DFT results

| Formula | Space group | Functional | Result |
|---|---|---|---|
| NiPdPtZn | #119 | r2SCAN + SOC | Pd orbital magnetic moment (spin quantization axis along c) -0.005 μ_B; Pt orbital magnetic moment (spin quantization axis along c) 0.091 μ_B; orbital moment per Ni atom (M ∥ a) 0.046 μ_B; orbital moment per Pd atom (M ∥ a) 0.009 μ_B |
| CrRh3 | #194 | r2SCAN + SOC | Cr orbital magnetic moment (spin quantization axis along c) 0.016 μ_B; orbital moment per Cr atom (M ∥ a) 0.014 μ_B |